Computed values

According to r²SCAN, C on Si's site with added F near the interface of SiO2 on the polar faces of 4H-SiC (3.2 Å into the 4H-SiC from interface 1, the Si face, (0001), of 4H-SiC against SiO2) (remark: one site in one model; includes a wider rearrangement of the stack; not checked against measurements) has an energy gained by moving F from an interstitial site 7.3 Å into 4H-SiC to the bound site, E$_{F}$ at the valence-band edge of 4H-SiC of 2.57 eV.